Computed values

Formula  Case  Theory  Remark  In 3d core-level binding energy shift relative to the In average in the defect-free film [eV]
amorphous InGaZnO4 of low density (5.53 g/cm³)  In atom (with a share of the trapped electrons; neighbours O at 2.11, 2.17, 2.21 and 2.54 Å; nearest metal Zn at 2.73 Å; 1.75 Å from the defect) at an O vacancy holding one H (charge -1; as H on metal; the missing O was bonded to 3 In and 1 Ga; nearest metals Zn at 1.4 Å, In at 1.8 Å, In at 2.3 Å, Ga at 3.0 Å and Ga at 3.5 Å)  r2SCAN ΔSCF  not checked against measurements; a learned potential made the glass; metals trap two of the electrons, and in HSE06 such forms are almost never as stable as charge +1; includes a lasting rearrangement of the glass; without the cell's charged background, about 0.2 eV higher per unit of positive charge  -0.18